Ag2LuYSr2Se6 (space group Cm)
functional: WC
remark: doubtful: it includes the strain energy of another functional's geometry
E_f: -1.6 eV atom⁻¹

Li4KNBr2 (space group R-3m)
functional: LDA
remark: doubtful: it includes the strain energy of another functional's geometry
E_f: -1.2 eV atom⁻¹

BaSrZnAs2 (space group Cmc21)
functional: r²SCAN
E_f: -1.2 eV atom⁻¹

AlB2-type ScB2 (space group P6/mmm)
functional: RPA@r2SCAN
E_f: -0.9 eV atom⁻¹
expt.: formation enthalpy -307 kJ/mol (AlB2 type, solution calorimetry)